DFT results

According to harmonic transition-state theory on rev-vdW-DF2, CH3CH2I(ads) → C2H5(ads) + I(ads) on the Ru(0001) surface (remark: this method missed its lab check on barriers; further bonds break past the saddle) has a decadic logarithm of the forward rate coefficient in s⁻¹ at 200 °C of 12.6, a decadic logarithm of the forward rate coefficient in s⁻¹ at 300 °C of 12.7, a decadic logarithm of the forward rate coefficient in s⁻¹ at 400 °C of 12.8, a log10 of the backward rate constant in site⁻¹ s⁻¹ at 300 °C and unit coverages of -1.3 and a log10 of the reactive uptake coefficient per gas-surface collision at T = 300 °C of 0.0.
According to harmonic transition-state theory on RPBE//rev-vdW-DF2, the reaction Rh(EtCp)(CO)* → Rh(EtCp)* + CO* on Rh(111) has a decadic logarithm of the forward rate coefficient in s⁻¹ at 200 °C of 12.0, a decadic logarithm of the forward rate coefficient in s⁻¹ at 300 °C of 12.1, a decadic logarithm of the forward rate coefficient in s⁻¹ at 400 °C of 12.2 and a log10 of the backward rate constant in site⁻¹ s⁻¹ at 300 °C and unit coverages of 10.5.
According to harmonic transition-state theory on optB88-vdW//rev-vdW-DF2, CH3CH(ads) → CH2CH(ads) + H(ads) on the W(110) surface (remark: the same calculation in rev-vdW-DF2 missed its lab check on barriers) has a decadic logarithm of the forward rate coefficient in s⁻¹ at 200 °C of 11.7, a decadic logarithm of the forward rate coefficient in s⁻¹ at 300 °C of 11.9, a decadic logarithm of the forward rate coefficient in s⁻¹ at 400 °C of 12.1 and a log10 of the backward rate constant in site⁻¹ s⁻¹ at 300 °C and unit coverages of 4.5.
According to harmonic transition-state theory on optB88-vdW//rev-vdW-DF2, CoH(PF2)(PF3)* dissociation into CoH(PF3)* and PF2* on the Al/Co-terminated CoAl(110) surface (remark: the same calculation in rev-vdW-DF2 missed its lab check on barriers) has a decadic logarithm of the forward rate coefficient in s⁻¹ at 200 °C of 5.0, a decadic logarithm of the forward rate coefficient in s⁻¹ at 300 °C of 6.4 and a decadic logarithm of the forward rate coefficient in s⁻¹ at 400 °C of 7.3.